Calculated properties

crystal, system, functional, remark, average length of the stretching bonds [angstrom], axial component of the bond's Cartesian interatomic force constant [eV/Å²]
"SiO2(101) (α-cristobalite, 4.9 single silanols/nm²)", "band of the symmetric B-Cl stretch of Cl bonded to B (mixed with the skeletal bend at B bonded to two Cl and O; motion of the slab's own bonds; one mode per cell) at the reacting site after the step O-H* + BCl3 → O-BCl2* + HCl, 1.6 nm² cell", r2SCAN+rVV10, the product may have lower forms, 1.758, 15.5